At the mBJ level, tetragonal Al₂AuCuS₄ [I-4] shows a mean electron mass of 0.27 electron masses.
According to HSE06 hybrid DFT, rhombohedral GePb₄S₄Se [R3m] (remark: without LO-TO splitting) has a top optical phonon of 243 cm⁻¹.
At the r2SCAN meta-GGA level, monoclinic As₂BrCClSr₂ [Cm] (uniaxial strain ε = -0.5% along [010]) shows a volume of 29.7 Å³ per atom.
According to DFT-LDA, rhombohedral Br₆GaRb₂Y [R-3] has a computed band gap of 2.68 eV.
At the r2SCAN meta-GGA level, tetragonal AgMgSn₂ [P4/mmm] shows an energy of formation of 0.03 eV per atom.
At the r2SCAN meta-GGA level, monoclinic K₂PbSTe [P2₁/m] (remark: without LO-TO splitting) shows a top optical phonon of 290 cm⁻¹.
At the optB88-vdW level, rhombohedral ordered In₀.₈Al₀.₂P [R3m] shows a mean electron mass of 0.07 electron masses.
According to r2SCAN meta-GGA, trigonal AsBaO₆Ru [P312] (remark: not the ground state) has a largest spin moment on one atom of 1.734 μB.